At the ωB97M-V/SMD//B3LYP-D4 level, the H<sub>3</sub>PO<sub>4</sub>-induced splitting of the Si–N bond in a water-solvated silicon nitride cluster (Si(NH<sub>2</sub>)(OH)<sub>2</sub>-N(SiH<sub>3</sub>)<sub>2</sub>) (3 extra explicit H2O, [etchant] = 1 M, associative pathway) (remark: this method missed its lab check; the change with temperature is unreliable; probably overstates the barrier, as another protonated group would leave first; ωB97M-V's Si-N barriers are far below those from measured etch rates) shows a Gibbs energy of activation at 80 °C taken as the largest increase from the reactants or any preceding minimum of 48.9 kJ mol⁻¹, a log10(k<sub>Eyring</sub>/s⁻¹) per bond at 80 °C with 1 mol/L etchant of 5.6, a Gibbs energy of activation at 160 °C taken as the largest increase from the reactants or any preceding minimum of 59.3 kJ mol⁻¹ and a log10(k<sub>Eyring</sub>/s⁻¹) per bond at 160 °C with 1 mol/L etchant of 5.8.
According to ωB97M-V/SMD//B3LYP-D4, the aqueous cleavage of the Si-N bond of Si(NHSiH3)2(OH)-NHSiH3 (a cluster model of silicon nitride) by HF with H3PO4 (3 further explicit waters, etchant at 1 mol/L, its parts already together, associative path) (remark: this method missed its lab check; the change with temperature is unreliable; another path, with a much lower barrier, may be taken instead; ωB97M-V's Si-N barriers are far below those from measured etch rates) has an overall free-energy barrier ΔG‡ (80 °C, largest climb from the reactants or any earlier minimum, even an off-pathway one) of 79.9 kJ mol⁻¹, a log10 k (Eyring, per bond, k in s⁻¹, 80 °C, 1 M preassociated etchant) of 1.0, an overall free-energy barrier ΔG‡ (160 °C, largest climb from the reactants or any earlier minimum, even an off-pathway one) of 78.7 kJ mol⁻¹ and a log10 k (Eyring, per bond, k in s⁻¹, 160 °C, 1 M preassociated etchant) of 3.5.